{"formula": "monoclinic ZrO₂", "case": "pair made of a Si substitutional on Zr and the F interstitial (Si_Zr–Fᵢ), charge -1, atom: F with 1 Si at 1.54 Å, part of the defect", "xc": "r2SCAN meta-GGA", "net Bader charge on F in the ground state [e]": -0.87}
{"formula": "loss of one H atom from adsorbed SiHCl to the surface, forming SiCl* and H*, on Si-terminated TiSi₂ (C54) (111)", "xc": "harmonic transition-state theory on RPBE//rev-vdW-DF2", "log10 k_fwd (s⁻¹) at 200 °C": 5.9, "log10 k_fwd (s⁻¹) at 300 °C": 7.1, "log10 k_fwd (s⁻¹) at 400 °C": 8.0, "log10 of the reverse rate coefficient in s⁻¹ per surface site at 300 °C, for unit coverages of the reacting species": 9.3}
{"formula": "Li2MgIn", "sg": "Fm-3m", "case": "r2SCAN structure", "xc": "r2SCAN + spin-orbit coupling + Boltzmann transport with a constant mean free path", "remark": "the same calculation in r2SCAN missed its lab check", "low-field ordinary Hall constant at 295 K (positive if hole-like) [×10⁻¹⁰ m³/C]": 1.19}
{"formula": "gas-phase ion-pair dissociation e⁻ + TaCl₃I → TaCl₃⁺ + I⁻ + e⁻", "xc": "PBE0-D3(BJ)//ωB97X-D3(BJ)", "remark": "not checked against measurements", "thermochemical threshold Eth(0 K) [eV]": 7.58}
{"formula": "diamond cubic Si", "case": "N–vacancy pair (N_Si–Vac_Si), charge 0, spin 1/2, about Cs symmetry, nucleus: N with 3 Si at 1.83 Å, part of the defect, 4.41 Å from the atom with the most spin", "xc": "PBEsol on HSE06 geometries", "isotropic hyperfine parameter A_iso of ¹⁴N [MHz]": 1.24, "¹⁴N anisotropic hyperfine constant b (A∥ = a + 2b) [MHz]": 0.32, "¹⁴N NQCC [MHz]": -3.06, "spin density integrated over the atom's Voronoi cell [electrons]": 0.007}
{"formula": "the aqueous cleavage of the Si-H bond of Si(SiH3)3-H (a cluster model of silicon) by H3PO4", "case": "3 further explicit waters, etchant at 1 mol/L, direct path with no adduct", "xc": "ωB97M-V/SMD//B3LYP-D4", "remark": "this method missed its lab check; the change with temperature is unreliable", "overall free-energy barrier ΔG‡ (80 °C, largest climb from the reactants or any earlier minimum) [kJ/mol]": 127.1, "log10(k_Eyring/s⁻¹) per bond at 80 °C with 1 mol/L etchant": -5.9, "overall free-energy barrier ΔG‡ (160 °C, largest climb from the reactants or any earlier minimum) [kJ/mol]": 140.7, "log10(k_Eyring/s⁻¹) per bond at 160 °C with 1 mol/L etchant": -4.0}
{"formula": "pristine Ru(0001) compared to a-HfO₂ with a surface OH density of 6.7 per nm²", "case": "initial uptake of tricarbonyl(trimethylenemethane)ruthenium after the inhibitor acetic acid (100 Pa; a full layer wherever it stays), precursor at 10 Pa", "xc": "transition-state theory on rev-vdW-DF2//r2SCAN+rVV10 (no better than guessing on published processes)", "remark": "this method missed its lab check on sticking probabilities; first steps on ideal surfaces, not a film's selectivity; one patch of a glass that a learned potential made; this approach missed its lab check on selectivity; uptake on HfO2 may be too high; uptake on Ru(0001) is rough", "log10 of the uptake rate ratio of Ru(0001) to HfO₂ at 150 °C": -8.4, "log10 of the uptake rate ratio of Ru(0001) to HfO₂ at 250 °C": -6.9, "log10 of the uptake rate ratio of Ru(0001) to HfO₂ at 350 °C": -5.9}
{"formula": "third transition state for Si–N bond cleavage by aqueous OH⁻ in the silicon nitride cluster model Si(NH₂)₂F-NHSiH₃", "case": "4 further explicit waters, etchant at 1 mol/L, associative path; at this point: Si-N breaks and H transfer", "xc": "ωB97M-V/SMD//B3LYP-D4", "Wiberg bond order between the central Si and the leaving N": 0.20, "IAO net charge q(Si) of the central atom [e]": 1.83, "IAO partial charge of the leaving nitrogen atom [e]": -0.98}
{"formula": "the reaction Mo(N(CH3)2)* + O* → Mo(CH3NCH2)* + OH* on Mo(321)", "xc": "r2SCAN+rVV10//rev-vdW-DF2", "remark": "this method puts whole depositions too far uphill", "reaction energy at infinite separation of the adsorbed species [eV]": -0.01}
{"formula": "alpha-quartz SiO₂", "sg": "No. 154", "case": "pair made of a N substitutional on O and a S substitutional on O (N_O–S_O), charge -1, atom: N with 2 Si at 1.61 to 1.63 Å, part of the defect", "xc": "r2SCAN meta-GGA", "net Bader charge on N in the ground state [e]": -2.21}
{"formula": "AlN(0001) with a mixed 3:1 NH₂:NH₃ termination, one group on every top Al atom", "case": "tetraisopropoxohafnium adsorbed, 1.00 nm² cell", "xc": "r2SCAN+rVV10", "remark": "not checked against measurements; crowded by its periodic images; the polar slab has an unscreened field", "energy of molecular adsorption, with negative values meaning bound [eV]": -1.41}
{"formula": "B replacing Si at the (011) twin boundary in NiSi with the MnP structure", "case": "one solute atom per 0.66 nm²", "xc": "DFT (PBEsol)", "remark": "not checked against measurements", "Rice-Wang change in cleavage work per impurity atom (negative when embrittling), impurity at its minimum-energy site on either cleaved surface [eV]": -0.55}